Simulation summary

compound; system; theory; remark; vertical level above valence band of GaN (charge 0 to -1) [eV]; relaxation energy after the vertical transition (charge 0 to -1) [eV]; vertical level above valence band of GaN (charge -1 to 0) [eV]; relaxation energy after the vertical transition (charge -1 to 0) [eV]; mass-weighted displacement ΔQ between the charge states (0/-1) [amu^½ Å]
a Ga vacancy near the interface of pseudomorphic Al0.5Ga0.5N on GaN(0001); 1.0 Å into the Al0.5Ga0.5N from interface 2, the N face, (000-1), of GaN against Al0.5Ga0.5N, at a site bonded to 4 N; HSE; "one site in one model; this method missed its lab check"; 1.93; 0.65; 0.71; 0.57; 1.8